First-principles data

DFT (PBEsol) gives Ag2S [Fm-3m] a mass density of 7.268 g/cm3, a mean nearest-neighbour distance of 2.639 Å, a cell parameter a of 6.095 Å and an average S-site bond length (8 nearest neighbors) of 2.639 Å. In experiments on it, the density is 6.68 g/cm³ (I, hi-argentite, cubic, 873 K) and a = 6.269 Å (high argentite, cubic).
MACE-MPA-0 (machine-learned potential) gives La2NP [P4/mmm] an atomic volume of 23.2 Å³ per atom.